DFT results

With r2SCAN, we obtain for Co replacing Ti at the (131) twin boundary of C54-type TiSi2 (1.37 solute atoms per nm², with a the shortest axis and c the longest) (remark: not checked against measurements) a segregation energy from the same sort of site in bulk TiSi2 (negative if bound) (most stable site) of -0.76 eV.